compound	space group	case	method	remark	result
Au2MoNb2	#139	-	HSE06	-	lowest optical phonon at the zone centre (negative if imaginary) 101.5 cm⁻¹
BiLi2Rb	#166	-	PET-MAD-S 1.6 (machine-learned potential)	-	volume 32.0 Å³/atom
KCd2InTeSe3	Cm	-	PBEsol	-	volume 31.3 Å³/atom
Ca2N2Sr	#164	-	SevenNet-l3i5 (machine-learned potential)	without LO-TO splitting	highest zone-center phonon frequency 382 cm-1
ZnSnSb2 (zinc tin antimonide)	#122	-	r2SCAN	-	formation energy -0.11 eV/atom
CdFeRhSc	#216	-	r2SCAN	doubtful: the run may have ended in a false, metastable or unconverged electronic or spin state; without LO-TO splitting	highest zone-center phonon frequency 237 cm-1
BaCa2SrTe6Zn2	#38	-	PBEsol	-	hole mass (harmonic mean over directions) 0.317 m_e; highest zone-centre vibration of the computed cell 203.9 cm⁻¹; energy of mixing from BaCaZnTe3 and SrCaZnTe3 in the Cmcm structure 1.795 meV/atom
Ag3La4Zn	#123	at 4 GPa	HSE06	-	calculated band gap 0.00 eV
Ta2ZnAl	Amm2	-	r2SCAN+SOC	-	volume 16.2 Å³/atom
Au2CuNb3Zn6	#65	-3.6% uniaxial strain along [010]	HSE06	without LO-TO splitting	highest zone-center phonon frequency 241 cm-1
Fe3Mn2	#69	-	PBEsol	-	lowest optical phonon at the zone centre (negative if imaginary) -121.7 cm⁻¹
AgBS2	#122	-	mTASK	-	mean electron effective mass 0.36 m_e